We ran HSE06 on r2SCAN geometries on an O atom (bonded to 2 In and 2 Zn; 2.57 Å from the defect) at interstitial H (charge +1; as a hydroxyl; nearest metals Ga at 2.3 Å, Zn at 2.5 Å, In at 2.6 Å, Ga at 2.8 Å and Zn at 3.4 Å) in low-density a-InGaZnO<sub>4</sub> (ρ = 5.24 g/cm³) (remark: such values missed their lab check; a learned potential made the glass; includes a lasting rearrangement of the glass) and found that its oxygen-17 quadrupolar coupling C_Q is -2.62 MHz.